DFT results

| Crystal | Symmetry | Case | Theory | Remark | Result |
|---|---|---|---|---|---|
| Gd3ScO | Pm-3m | +2.4% biaxial strain in the (001) plane, other dimensions held | rMS-RPBEl | not the ground state | DOS within ~0.2 eV of E_F 1.016 states/eV per atom; spin polarisation near the Fermi level -20.10 %; highest spin moment of any atom 6.996 Bohr magnetons |
| orthorhombic ZnAg3 | Pmmm | on the lattice of MgAg3 | PBEsol | - | DOS within ~0.2 eV of E_F 0.296 states/eV per atom; average electron speed at the Fermi level 11.08 10⁵ m/s; ħω_p (directional average) 8.733 eV; (ρλ)_avg over directions 8.630 10⁻¹⁶ Ω m² |
| tetragonal Cd2La3In | P4/mmm | - | r2SCAN+rVV10 | doubtful: the average over energy may be far from the value at the Fermi level itself, and can even change the other way | DOS within ~0.2 eV of E_F 1.185 states/eV per atom |
| tetragonal NbNi2Si3 | P-4m2 | - | LDA | - | DOS within ~0.2 eV of E_F 0.529 states/eV per atom |
| tetragonal Pt3Cu | P4/mmm | on the lattice of Au3Cu | PBEsol | - | DOS within ~0.2 eV of E_F 1.667 states/eV per atom; average electron speed at the Fermi level 2.758 10⁵ m/s; ħω_p (directional average) 6.094 eV; in-plane Drude plasma frequency 6.280 eV; unscreened plasma frequency along c 5.704 eV; (ρλ)_avg over directions 5.630 10⁻¹⁶ Ω m² |
| 2H-elemental silver | - | - | HSE06 | - | DOS within ~0.2 eV of E_F 0.252 states/eV per atom; average electron speed at the Fermi level 14.53 10⁵ m/s |
| Ta2W3Ru4 | P-3m1 | - | LAK | doubtful | DOS within ~0.2 eV of E_F 0.957 states/eV per atom |
| monoclinic Ru2RhAl | P2/m | - | optB86b-vdW | - | DOS within ~0.2 eV of E_F 1.094 states/eV per atom; average electron speed at the Fermi level 3.304 10⁵ m/s |